Calculations on monoclinic In2AlGaTe4 (space group C2) with GGA-PBEsol yield an average distance from the Te site to its 2 nearest neighbors of 2.646 Å. Calculations on monoclinic YCuTe2 (space group P2/m) with r²SCAN yield an average distance from the Te site to its 2 nearest neighbors of 2.616 Å. Calculations on monoclinic KAlTe2 (space group C2) with GGA-PBEsol yield an average distance from the Te site to its 2 nearest neighbors of 2.623 Å. With r²SCAN, we obtain for monoclinic K2AuCuTe2 (space group C2/m) an average distance from the Te site to its 2 nearest neighbors of 2.545 Å. With r²SCAN, we obtain for NaAlTe2 (space group C2) an average distance from the Te site to its 2 nearest neighbors of 2.632 Å.